First-principles data

formula & space group & functional & remark & result \\
\hline
MgCl2 & Pnnm & DFT (LDA) & - & Voigt–Reuss–Hill shear modulus 23.50 GPa; polycrystalline Young's modulus (Hill) 60.42 GPa; Hill-averaged Poisson ratio 0.285; polycrystalline longitudinal elastic wave velocity vl 5.517 km s⁻¹; S-wave velocity of the polycrystalline material 3.023 km s⁻¹ \\
trigonal zinc silicon nitride & P3m1, No. 156 & PBE+D3(BJ) & - & calculated minimum direct band gap 0.726 eV \\
AgHV2O6 & R3 & GW (G0W0 from PBE) & - & calculated minimum direct band gap 2.045 eV \\
Cd2Be2S3Se & Pmm2 & PBE+D3 & doubtful & directionally averaged hole effective mass (harmonic mean) 0.460 mₑ \\